NaAlAsH (space group P6₃mc), at 9 GPa by PBE0 -> V/N 15.6 A^3/atom
Si₄C₃Ge (space group Pmm2), +2% biaxial strain in the (001) plane by PET-MAD-S 1.6 (machine-learned potential) -> strain energy Es 9.087 meV atom⁻¹, avg. in-plane stress (+ = tension) 5.740 GPa
Ti₂W (space group P3̄m1) by OFR2 -> formation energy per atom -0.01 eV atom⁻¹
LaScAsTe (space group R3m) by LDA (VWN) -> DOS near EF (about ±0.2 eV) 0.699 states/eV per atom, average vF 2.805 10⁵ m/s
BeGaAlSe₄ (space group I4̄) by r2SCAN -> conduction-band effective mass 0.22 m₀
ZnCd₃O₈ (space group R3̄) by r2SCAN -> hole effective mass (harmonic mean over directions) 1.146 m₀, highest phonon frequency at q = 0 for the cell used in the calculation 901.8 cm⁻¹, E_mix (ref. ZnO₂ and CdO₂, both Pa3̄) 19.28 meV atom⁻¹
LiLuTe₂ (space group R3̄m) by PBEsol -> Debye temperature from elastic constants 207.1 K
TiNiGe (space group P6̄m2) by AM05 -> V/N 13.4 A^3/atom